Q: What does harmonic transition-state theory on RPBE//rev-vdW-DF2 give for CH$_{3}$CH$_{2}$OH* → CH$_{3}$CHOH* + H* on Mo(110) already carrying 10.7 × 10¹⁴ F adatoms/cm² (1.12 nm² cell) (remark: the layer has a lower arrangement that the search missed; the barrier may be too high, as the path starts above the reactants' lowest state; the layer rearranges into a higher form than its reference, and a lower one may exist)?
A: The 200 °C forward rate constant, log10(k/s⁻¹) is -2.5, the 300 °C forward rate constant, log10(k/s⁻¹) is 0.2 and the 400 °C forward rate constant, log10(k/s⁻¹) is 2.1.

Q: What does harmonic transition-state theory on optB88-vdW//rev-vdW-DF2 give for the conversion of adsorbed WHCl$_{4}$ and adsorbed hydrogen into adsorbed WCl$_{4}$ and adsorbed H$_{2}$ on W(110) (remark: the same calculation in rev-vdW-DF2 missed its lab check on barriers; only an estimate, as no saddle converged)?
A: The log10 of the site-normalized forward rate constant in s⁻¹ at unit coverages, 200 °C is 0.2, the log10 of the site-normalized forward rate constant in s⁻¹ at unit coverages, 300 °C is 2.7, the log10 of the site-normalized forward rate constant in s⁻¹ at unit coverages, 400 °C is 4.5 and the log₁₀(k_−1/s⁻¹), reverse step, per site with θ = 1 for each reacting adsorbate, T = 300 °C is 8.5.

Task: estimate the harmonic transition-state theory on RPBE//rev-vdW-DF2 result for the loss of one I atom from adsorbed TiNI$_{3}$ to the N/Ti-terminated TiN(100) surface, leaving TiNI$_{2}$* and I*.
Answer: 200 °C forward rate constant, log10(k/s⁻¹) 9.9, 300 °C forward rate constant, log10(k/s⁻¹) 10.4, 400 °C forward rate constant, log10(k/s⁻¹) 10.7 and log₁₀(k_−1/s⁻¹), reverse step, per site with θ = 1 for each reacting adsorbate, T = 300 °C 8.2

Task: estimate the harmonic transition-state theory on r2SCAN+rVV10//rev-vdW-DF2 result for the reaction Ti(CH3)* + H* → Ti* + CH4* on Si-terminated TiSi(210) (axes b < c < a) (remark: the same calculation in rev-vdW-DF2 missed its lab check on barriers; the saddle is only one stage's, and another may be higher; DFT didn't follow the whole path).
Answer: log10 of the site-normalized forward rate constant in s⁻¹ at unit coverages, 200 °C 6.5, log10 of the site-normalized forward rate constant in s⁻¹ at unit coverages, 300 °C 7.8, log10 of the site-normalized forward rate constant in s⁻¹ at unit coverages, 400 °C 8.6 and log₁₀(k_−1/s⁻¹), reverse step, per site with θ = 1 for each reacting adsorbate, T = 300 °C 9.7

Task: estimate the harmonic transition-state theory on rev-vdW-DF2 result for CH$_{3}$NH* → CH$_{3}$* + NH* on Si-terminated tetragonal MoSi$_{2}$(112) (remark: this method missed its lab check on barriers).
Answer: 200 °C forward rate constant, log10(k/s⁻¹) -9.8, 300 °C forward rate constant, log10(k/s⁻¹) -5.8, 400 °C forward rate constant, log10(k/s⁻¹) -2.9 and log₁₀(k_−1/s⁻¹), reverse step, per site with θ = 1 for each reacting adsorbate, T = 300 °C -12.6

Task: estimate the harmonic transition-state theory on r2SCAN+rVV10//rev-vdW-DF2 result for the dissociation of adsorbed RhH into adsorbed Rh and H on Rh(111) (remark: the same calculation in rev-vdW-DF2 missed its lab check on barriers; the slab's lower magnetic state isn't used).
Answer: 200 °C forward rate constant, log10(k/s⁻¹) 10.5, 300 °C forward rate constant, log10(k/s⁻¹) 10.9, 400 °C forward rate constant, log10(k/s⁻¹) 11.2 and log₁₀(k_−1/s⁻¹), reverse step, per site with θ = 1 for each reacting adsorbate, T = 300 °C 11.5

Task: estimate the harmonic transition-state theory on r2SCAN+rVV10//rev-vdW-DF2 result for SiHF$_{3}$* → SiF$_{3}$* + H* on Ir(111) (remark: the same calculation in rev-vdW-DF2 missed its lab check on barriers; the path may rise further; it probably has a faster way to split; only an estimate, as no saddle converged).
Answer: 200 °C forward rate constant, log10(k/s⁻¹) 12.1, 300 °C forward rate constant, log10(k/s⁻¹) 12.1, 400 °C forward rate constant, log10(k/s⁻¹) 12.1, log₁₀(k_−1/s⁻¹), reverse step, per site with θ = 1 for each reacting adsorbate, T = 300 °C -2.7 and log10 of the reaction probability per incident gas molecule at 300 °C -0.5

Q: What does harmonic transition-state theory on rev-vdW-DF2 give for the reaction cyclo[C(CHC)CHCHCHCHCH]* → cyclo[C(CC)CHCHCHCHCH]* + H* on Ru(10-15) (remark: this method missed its lab check on barriers)?
A: The 200 °C forward rate constant, log10(k/s⁻¹) is 6.2, the 300 °C forward rate constant, log10(k/s⁻¹) is 7.5, the 400 °C forward rate constant, log10(k/s⁻¹) is 8.4 and the log₁₀(k_−1/s⁻¹), reverse step, per site with θ = 1 for each reacting adsorbate, T = 300 °C is 6.7.

Task: estimate the harmonic transition-state theory on optB88-vdW//rev-vdW-DF2 result for SiFI$_{2}$_ads → SiFI_ads + I_ads on silicon-terminated TiSi$_{2}$(111) with the C54 structure (remark: the same calculation in rev-vdW-DF2 missed its lab check on barriers).
Answer: 200 °C forward rate constant, log10(k/s⁻¹) 11.4, 300 °C forward rate constant, log10(k/s⁻¹) 11.5, 400 °C forward rate constant, log10(k/s⁻¹) 11.6 and log₁₀(k_−1/s⁻¹), reverse step, per site with θ = 1 for each reacting adsorbate, T = 300 °C 10.4

Task: estimate the harmonic transition-state theory on RPBE//rev-vdW-DF2 result for the reaction CH2NC* → CH2* + CN* on Si-terminated MnP-type RhSi(011) (axes b < a < c).
Answer: 200 °C forward rate constant, log10(k/s⁻¹) 1.0, 300 °C forward rate constant, log10(k/s⁻¹) 3.4, 400 °C forward rate constant, log10(k/s⁻¹) 5.0 and log₁₀(k_−1/s⁻¹), reverse step, per site with θ = 1 for each reacting adsorbate, T = 300 °C 0.9

Q: What does harmonic transition-state theory on RPBE//rev-vdW-DF2 give for the surface reaction Ti(CH$_{3}$)Cl$_{2}$* → Ti(CH$_{3}$)Cl* + Cl* on the Al-terminated γ-TiAl(110) surface (remark: may include the slab's own magnetism; no saddle was found on the path)?
A: The 200 °C forward rate constant, log10(k/s⁻¹) is 10.3, the 300 °C forward rate constant, log10(k/s⁻¹) is 11.0, the 400 °C forward rate constant, log10(k/s⁻¹) is 11.5 and the log₁₀(k_−1/s⁻¹), reverse step, per site with θ = 1 for each reacting adsorbate, T = 300 °C is 12.9.

Task: estimate the harmonic transition-state theory on RPBE//rev-vdW-DF2 result for dissociation of adsorbed C$_{2}$H$_{4}$ into 2 adsorbed CH$_{2}$ on Pt(111).
Answer: 200 °C forward rate constant, log10(k/s⁻¹) -8.7, 300 °C forward rate constant, log10(k/s⁻¹) -4.9, 400 °C forward rate constant, log10(k/s⁻¹) -2.2, log₁₀(k_−1/s⁻¹), reverse step, per site with θ = 1 for each reacting adsorbate, T = 300 °C 0.6 and log10 of the reaction probability per incident gas molecule at 300 °C -16.0

Q: What does harmonic transition-state theory on r2SCAN+rVV10//rev-vdW-DF2 give for Si(CH$_{3}$)$_{2}$(CHCH$_{2}$)(a) → Si(CH$_{3}$)$_{2}$(a) + CH$_{2}$CH(a), θ-CuAl$_{2}$(001), Al termination (remark: the same calculation in rev-vdW-DF2 missed its lab check on barriers)?
A: The 200 °C forward rate constant, log10(k/s⁻¹) is 4.3, the 300 °C forward rate constant, log10(k/s⁻¹) is 5.8, the 400 °C forward rate constant, log10(k/s⁻¹) is 7.0 and the log₁₀(k_−1/s⁻¹), reverse step, per site with θ = 1 for each reacting adsorbate, T = 300 °C is 2.2.

Task: estimate the harmonic transition-state theory on RPBE//rev-vdW-DF2 result for SiOCH$_{3}$* → CH$_{3}$O* + Si* on the (10$\bar{1}$2) face of TaSi$_{2}$ terminated by Si.
Answer: 200 °C forward rate constant, log10(k/s⁻¹) 1.5, 300 °C forward rate constant, log10(k/s⁻¹) 3.3, 400 °C forward rate constant, log10(k/s⁻¹) 4.6 and log₁₀(k_−1/s⁻¹), reverse step, per site with θ = 1 for each reacting adsorbate, T = 300 °C 4.1

Q: What does harmonic transition-state theory on optB88-vdW//rev-vdW-DF2 give for the reaction Nb(CH3)Cl2* → NbCl2* + CH3* on Si-terminated NbSi2(10-12) (remark: the same calculation in rev-vdW-DF2 missed its lab check on barriers; the surface itself rearranges)?
A: The 200 °C forward rate constant, log10(k/s⁻¹) is 5.8, the 300 °C forward rate constant, log10(k/s⁻¹) is 7.1, the 400 °C forward rate constant, log10(k/s⁻¹) is 8.0 and the log₁₀(k_−1/s⁻¹), reverse step, per site with θ = 1 for each reacting adsorbate, T = 300 °C is 3.9.

Q: What does harmonic transition-state theory on rev-vdW-DF2 give for the reaction Mo(N(CH3)2)3(NH2)* → Mo(N(CH3)2)3(NH)* + H* on Mo/N-terminated β-Mo2N(001) (remark: this method missed its lab check on barriers)?
A: The 200 °C forward rate constant, log10(k/s⁻¹) is 5.4, the 300 °C forward rate constant, log10(k/s⁻¹) is 6.8, the 400 °C forward rate constant, log10(k/s⁻¹) is 7.7 and the log₁₀(k_−1/s⁻¹), reverse step, per site with θ = 1 for each reacting adsorbate, T = 300 °C is 0.9.

Task: estimate the harmonic transition-state theory on rev-vdW-DF2 result for the reaction C6H6* → cyclo[CCHCHCHCHCH]* + H* on Si-terminated Mo3Si(110) (remark: this method missed its lab check on barriers).
Answer: 200 °C forward rate constant, log10(k/s⁻¹) 3.0, 300 °C forward rate constant, log10(k/s⁻¹) 4.6, 400 °C forward rate constant, log10(k/s⁻¹) 5.7, log₁₀(k_−1/s⁻¹), reverse step, per site with θ = 1 for each reacting adsorbate, T = 300 °C 6.7 and log10 of the reaction probability per incident gas molecule at 300 °C -6.4

Task: estimate the harmonic transition-state theory on rev-vdW-DF2 result for the dissociation of adsorbed CHCN into adsorbed CH and CN on the Al-terminated RuAl(100) surface (remark: this method missed its lab check on barriers).
Answer: 200 °C forward rate constant, log10(k/s⁻¹) -7.2, 300 °C forward rate constant, log10(k/s⁻¹) -3.8, 400 °C forward rate constant, log10(k/s⁻¹) -1.3 and log₁₀(k_−1/s⁻¹), reverse step, per site with θ = 1 for each reacting adsorbate, T = 300 °C 3.3

Task: estimate the harmonic transition-state theory on r2SCAN+rVV10//rev-vdW-DF2 result for the reaction SiIOH* → SiOH* + I* on Ru/Si-terminated CsCl-type RuSi(110) (remark: the same calculation in rev-vdW-DF2 missed its lab check on barriers).
Answer: 200 °C forward rate constant, log10(k/s⁻¹) 11.7, 300 °C forward rate constant, log10(k/s⁻¹) 11.8, 400 °C forward rate constant, log10(k/s⁻¹) 11.9 and log₁₀(k_−1/s⁻¹), reverse step, per site with θ = 1 for each reacting adsorbate, T = 300 °C 7.4

Task: estimate the harmonic transition-state theory on RPBE//rev-vdW-DF2 result for cyclo[CCCHCHCH](ads) → CHCHCHCC(ads) on the Al-terminated (110) surface of Al$_{3}$Ta.
Answer: 200 °C forward rate constant, log10(k/s⁻¹) -1.8, 300 °C forward rate constant, log10(k/s⁻¹) 0.8, 400 °C forward rate constant, log10(k/s⁻¹) 2.7 and 300 °C reverse rate constant, log10(k/s⁻¹) 2.0

Task: estimate the harmonic transition-state theory on RPBE//rev-vdW-DF2 result for the reaction cyclo[C(CH3)(SiH)CHCHCHCH]* → (MeCp)* + SiH* on Sc/Si-terminated ScSi(010) (axes c < a < b) (remark: the program warned about an electronic state).
Answer: 200 °C forward rate constant, log10(k/s⁻¹) 9.4, 300 °C forward rate constant, log10(k/s⁻¹) 9.9, 400 °C forward rate constant, log10(k/s⁻¹) 10.3 and log₁₀(k_−1/s⁻¹), reverse step, per site with θ = 1 for each reacting adsorbate, T = 300 °C -4.1

Q: What does harmonic transition-state theory on r2SCAN+rVV10//rev-vdW-DF2 give for the reaction Al(C2H5)(dmap)* → Al(C2H5)* + dmap* on Al/Ni-terminated NiAl(110) (dmap: 1-dimethylamino-2-propoxide) (remark: the same calculation in rev-vdW-DF2 missed its lab check on barriers; DFT didn't follow the whole path)?
A: The 200 °C forward rate constant, log10(k/s⁻¹) is 0.3, the 300 °C forward rate constant, log10(k/s⁻¹) is 2.5, the 400 °C forward rate constant, log10(k/s⁻¹) is 4.1 and the log₁₀(k_−1/s⁻¹), reverse step, per site with θ = 1 for each reacting adsorbate, T = 300 °C is 8.6.

Task: estimate the harmonic transition-state theory on rev-vdW-DF2 result for the WBr5 + SiH3 → WBr4 + SiH3Br reaction with all species adsorbed on the Si-terminated (112) surface of the tetragonal phase of WSi2 (remark: this method missed its lab check on barriers; further bonds break past the saddle).
Answer: log10 of the site-normalized forward rate constant in s⁻¹ at unit coverages, 200 °C 6.7, log10 of the site-normalized forward rate constant in s⁻¹ at unit coverages, 300 °C 8.0 and log10 of the site-normalized forward rate constant in s⁻¹ at unit coverages, 400 °C 9.0

Task: estimate the harmonic transition-state theory on rev-vdW-DF2 result for the dissociation of adsorbed CH$_{3}$N(CH$_{3}$)CH$_{2}$CHN(CH$_{3}$)CH$_{3}$ into adsorbed CH$_{3}$N(CH$_{3}$)CH$_{2}$CH and N(CH$_{3}$)$_{2}$ on the Si-terminated CoSi$_{2}$(111) surface (remark: this method missed its lab check on barriers).
Answer: 200 °C forward rate constant, log10(k/s⁻¹) 7.9, 300 °C forward rate constant, log10(k/s⁻¹) 8.9, 400 °C forward rate constant, log10(k/s⁻¹) 9.6 and log₁₀(k_−1/s⁻¹), reverse step, per site with θ = 1 for each reacting adsorbate, T = 300 °C -0.5

Q: What does harmonic transition-state theory on r2SCAN+rVV10//rev-vdW-DF2 give for splitting of CH$_{3}$C(CH$_{3}$)(O)NC(CH$_{3}$)N* into co-products CH$_{3}$C(CH$_{3}$)O* and CH$_{3}$C(N)N* on the (111) face of copper (remark: the same calculation in rev-vdW-DF2 missed its lab check on barriers)?
A: The 200 °C forward rate constant, log10(k/s⁻¹) is 4.0, the 300 °C forward rate constant, log10(k/s⁻¹) is 5.7, the 400 °C forward rate constant, log10(k/s⁻¹) is 6.9 and the log₁₀(k_−1/s⁻¹), reverse step, per site with θ = 1 for each reacting adsorbate, T = 300 °C is 10.9.